Simulation summary

According to r2SCAN, hexagonal ordered Na0.5Li0.5BC in P-6m2 (superlattice, 2/2 stacking) has a formation energy of -0.3 eV per atom.
At the PBEsol level, orthorhombic VPdPt in Pmmm (superlattice, 1/1 stacking) shows a formation energy of -0.5 eV per atom.